DFT results

| Crystal | Symmetry | Case | Functional | Remark | net spin magnetization integrated over the cell [μ_B] | Maximum site-projected spin moment [μ_B] |
|---|---|---|---|---|---|---|
| tetragonal hafnium(IV) oxide | - | vanadium substituting for Hf, 12.5% V | TASK | - | 1 | 1.049 |
| Ga8Te3Se4S | P1 | As substituting for Te (site 1 of 3), 1 in 6 | PBE0 | doubtful | 0.500 | 0.121 |